Computed values

| crystal | space group | system | functional | remark | result |
|---|---|---|---|---|---|
| Mg2WB6 | P6/mmm | - | DFT-r2SCAN | - | density of states within about 0.2 eV of the Fermi level 0.228 states/eV per atom |
| ordered Mg₀.₅Zn₀.₅O | P4/mmm | ε_[100] = +2%, uniaxial | DFT-PBE | - | mean electron effective mass 0.25 electron masses |
| ordered ZnS₀.₆Se₀.₄ | I4̄m2 | - | Stillinger-Weber (force field) | - | elastic constant C44 29.81 GPa; Poisson's ratio (Hill average) 0.342; longitudinal speed of sound in a polycrystal 5.032 km/s; transverse speed of sound in a polycrystal 2.466 km/s; elastic Debye temperature 298.7 K |
| CdZn₅S₃Se₃ | Cm | - | Stillinger-Weber (force field) | - | shear modulus (Hill average) 33.87 GPa; Young's modulus (Hill average) 88.14 GPa |
| La₂ScAlO₆ | R3̄ | - | DFT-PBEsol | - | volume 12 Å³ per atom |
| Al8P7As | Cm | on the lattice of Ga8P7As | HSE06@PBE | - | calculated band gap 1.0 eV |
| PtSnSe4 | P-3m1 | - | PBE+D3(BJ) | - | formation energy -0.4 eV per atom |
| 4H-Cu | P6₃/mmc | - | DFT (LDA) | doubtful: it includes the strain energy of another functional's geometry | energy relative to the fcc structure 5.03 meV/atom |